DFT results

## Ca2ZnN2 (I4/mmm)
a search for hops corrected in HSE06 (with a learned potential, which alone relaxed some or all structures) results
remark: here with no correction for the supercell's size
lowest barrier to long-range interstitial Cu migration with the HSE06 hybrid functional: 1.099 eV